- C$_{9}$H$_{7}$N$_{5}$ (P$\bar{1}$, #2), at p = 3 GPa: HSE06+D3 lattice constant a 5.469 Å, lattice constant b 6.762 Å, lattice constant c 10.78 Å, density 1.662 g/cm³, mean distance to the nearest neighbour 1.160 Å, shortest distance from H to its first shell of neighbours 1.077 Å